Computed values

When Co on Ru's site at the intrinsic stacking fault on (111) in ruthenium in Fm-3m, #225 is calculated with r²SCAN, the μ(Co) at the nearest site to the fault plane is 1.55 μB and the magnetic moment of Co far from the fault is 1.71 μB.

When vacancy-assisted Co migration in titanium trialuminide in I4/mmm, #139 (occupying the Al lattice site, associated with a missing Al atom) is calculated with PBEsol on r2SCAN geometries, the magnetic moment of Co in the lowest-energy state is 0.51 μB.